Calculated properties

Li<sub>2</sub>VO<sub>9</sub>S<sub>2</sub> in I4cm, No. 108; r2SCAN+U; isochoric specific heat capacity (298 K) 0.822 kJ/(kg K)
V<sub>3</sub>Ga<sub>2</sub>O<sub>8</sub> in C2/c, No. 15; r2SCAN+U; isochoric specific heat capacity (298 K) 0.563 kJ/(kg K)
Ga<sub>2</sub>NiCl<sub>8</sub> in C2/c, No. 15; r2SCAN+U+rVV10; isochoric specific heat capacity (298 K) 0.522 kJ/(kg K)
MgCa<sub>2</sub>N<sub>2</sub> in P2<sub>1</sub>/c, No. 14; r²SCAN; isochoric specific heat capacity (298 K) 0.770 kJ/(kg K)
potassium beryllium oxalate in Pnma, No. 62; r²SCAN; isochoric specific heat capacity (298 K) 0.856 kJ/(kg K)
NaH in Fm-3m; r²SCAN; isochoric specific heat capacity (298 K) 1.40 kJ/(kg K)
BiGaNi<sub>2</sub>Ti<sub>2</sub> in I-42d, No. 122; r²SCAN; isochoric specific heat capacity (298 K) 0.281 kJ/(kg K)
Na4BiPu3S8 in R-3m; r²SCAN; isochoric specific heat capacity (298 K) 0.293 kJ/(kg K)
NdCsS<sub>2</sub> in P6<sub>3</sub>/mmc, No. 194; r2SCAN+rVV10; isochoric specific heat capacity (298 K) 0.278 kJ/(kg K)
Ba<sub>2</sub>SrB<sub>2</sub>O<sub>6</sub> in R-3m, No. 166; r²SCAN; isochoric specific heat capacity (298 K) 0.406 kJ/(kg K)
TiFeBiSrO<sub>6</sub> in R3, No. 146; r2SCAN+U; isochoric specific heat capacity (298 K) 0.404 kJ/(kg K)
Na6(SO4)2ClF in Fm-3m; r²SCAN; isochoric specific heat capacity (298 K) 0.876 kJ/(kg K)
half-Heusler BiRhTi; r²SCAN; isochoric specific heat capacity (298 K) 0.196 kJ/(kg K)
ZnNa<sub>2</sub>S<sub>2</sub> in Ibam, No. 72; r²SCAN; isochoric specific heat capacity (298 K) 0.665 kJ/(kg K)
KAg2FeV2O8 in P-3; r2SCAN+U; isochoric specific heat capacity (298 K) 0.509 kJ/(kg K)
GaMg<sub>2</sub>AgTe<sub>4</sub> in I-42m, No. 121; r2SCAN+rVV10; isochoric specific heat capacity (298 K) 0.258 kJ/(kg K)
Sc<sub>3</sub>AuO<sub>6</sub> in P-1, No. 2; r²SCAN; isochoric specific heat capacity (298 K) 0.445 kJ/(kg K)
vuagnatite (CaAlSiO<sub>5</sub>H); r²SCAN; isochoric specific heat capacity (298 K) 0.765 kJ/(kg K)
TlPTeO5 in P-1; r²SCAN; isochoric specific heat capacity (298 K) 0.326 kJ/(kg K)
AlInCu<sub>2</sub>Te<sub>4</sub> in I-42m, No. 121; r2SCAN+rVV10; isochoric specific heat capacity (298 K) 0.244 kJ/(kg K)
ScK<sub>3</sub>Si<sub>2</sub>O<sub>7</sub> in P6<sub>3</sub>/mmc, No. 194; r²SCAN; isochoric specific heat capacity (298 K) 0.722 kJ/(kg K)
BiMnSe2Br in Pnma; r2SCAN+rVV10; isochoric specific heat capacity (298 K) 0.241 kJ/(kg K)
beta-vanadium(IV) oxide sulfate in Pnma, No. 62; r2SCAN+U; isochoric specific heat capacity (298 K) 0.683 kJ/(kg K)
Cr<sub>4</sub>CoMgO<sub>8</sub> in F-43m, No. 216; r2SCAN+U; isochoric specific heat capacity (298 K) 0.595 kJ/(kg K)